Calculated properties

Task: estimate the HSE06@PBE result for a sheet of Ge3S4Se2 (on the lattice of Sn3S4Se2).
Answer: calculated bandgap energy 1.1 eV